DFT results

r2SCAN+rVV10 run on amorphous Si0.78Al0.22O0.58N0.87 (remark: a learned potential made the glass) finished: high-frequency dielectric constant = 3.44, static dielectric constant = 7.61
r2SCAN+rVV10 run on amorphous La38Ti33Hf29 oxide (remark: a learned potential made the glass) finished: high-frequency dielectric constant = 4.48, static dielectric constant = 24.1
r2SCAN+rVV10 run on amorphous Si0.61Al0.39O1.38N0.28 (remark: a learned potential made the glass) finished: high-frequency dielectric constant = 2.66, static dielectric constant = 6.32
r2SCAN+rVV10 run on amorphous Al2O3-La2O3 (molar ratio 67:33) (remark: a learned potential made the glass) finished: high-frequency dielectric constant = 3.33, static dielectric constant = 14.5
r2SCAN+rVV10 run on amorphous Ge15S50Se35 (remark: a learned potential made the glass) finished: high-frequency dielectric constant = 5.19, static dielectric constant = 6.30
r2SCAN+rVV10 run on amorphous In12Ge16Se72 (at.%) (remark: a learned potential made the glass) finished: high-frequency dielectric constant = 7.14, static dielectric constant = 11.8
r2SCAN+rVV10 run on amorphous Al2O3–HfO2 (37.9 mol% Al2O3, 62.1 mol% HfO2) (remark: a learned potential made the glass) finished: high-frequency dielectric constant = 3.57, static dielectric constant = 13.7
r2SCAN+rVV10 run on amorphous Ga27Si19Sb8Te46 (remark: a learned potential made the glass) finished: high-frequency dielectric constant = 13.3, static dielectric constant = 19.9
r2SCAN+rVV10 run on amorphous SnO2–MgO–GeO2 (60 mol% SnO2, 24 mol% MgO, 16 mol% GeO2) (remark: a learned potential made the glass) finished: high-frequency dielectric constant = 3.84, static dielectric constant = 13.1
r2SCAN+rVV10 run on amorphous SiO2–Y2O3–La2O3 (69.3 mol% SiO2, 19.6 mol% Y2O3, 11.1 mol% La2O3) (remark: a learned potential made the glass) finished: high-frequency dielectric constant = 3.06, static dielectric constant = 11.6
r2SCAN+rVV10 run on amorphous In76Zn24 oxide (remark: a learned potential made the glass) finished: high-frequency dielectric constant = 4.54, static dielectric constant = 15.7
r2SCAN+rVV10 run on amorphous In2O3–ZnO–ZrO2–Ga2O3 (32.9 mol% In2O3, 37.8 mol% ZnO, 22.4 mol% ZrO2, 7 mol% Ga2O3) (remark: a learned potential made the glass) finished: high-frequency dielectric constant = 4.32, static dielectric constant = 16.5
r2SCAN+rVV10 run on amorphous Si0.53Al0.47O0.71N0.71 (remark: a learned potential made the glass) finished: high-frequency dielectric constant = 3.35, static dielectric constant = 8.48
r2SCAN+rVV10 run on amorphous ZnO–Ga2O3 (68.4 mol% ZnO, 31.6 mol% Ga2O3) (remark: a learned potential made the glass) finished: high-frequency dielectric constant = 3.73, static dielectric constant = 12.4
r2SCAN+rVV10 run on amorphous Al2O3–HfO2–Nb2O5 (56.9 mol% Al2O3, 37.4 mol% HfO2, 5.7 mol% Nb2O5) (remark: a learned potential made the glass) finished: high-frequency dielectric constant = 3.44, static dielectric constant = 12.4
r2SCAN+rVV10 run on amorphous Hf0.85Sc0.15O0.77N0.77 (remark: a learned potential made the glass) finished: high-frequency dielectric constant = 6.07, static dielectric constant = 25.5